[r²SCAN+rVV10] Cu2MgSiTe3S (Cm): highest phonon frequency = 452 cm-1, highest longitudinal phonon frequency at gamma = 452 cm-1, mean phonon frequency = 175 cm-1, Debye temperature of the mean phonon frequency = 336 K, widest phonon gap = 57 cm-1, zero point energy = 32.6 meV/atom